Calculated properties

| formula | symmetry | functional | bulk modulus B [GPa] |
|---|---|---|---|
| AlBeC2Sc | #156 | DFT-r2SCAN | 183 |
| Al6MgNiO32V8 | #146 | r2SCAN+rVV10 | 62 |
| SSiY2 | #166 | r2SCAN+rVV10 | 77 |
| SnGe2F8 | P21/c | r2SCAN+rVV10 | 32 |
| Na2PdPtCuAg | P21/m | DFT-r2SCAN | 83 |
| AuBi2Y3Zr3 | #189 | DFT-r2SCAN | 78 |
| NRe2Ru | #187 | DFT-r2SCAN | 397 |
| ilmenite NaSbO3 | R-3 | DFT-r2SCAN | 85 |
| K2Se22Zn21 | #115 | r2SCAN+rVV10 | 61 |
| LaNaTe2 | #166 | r2SCAN+rVV10 | 31 |
| CoGaGe | #62 | DFT-r2SCAN | 132 |
| Ca2BiSbO6 | R3 | DFT-r2SCAN | 112 |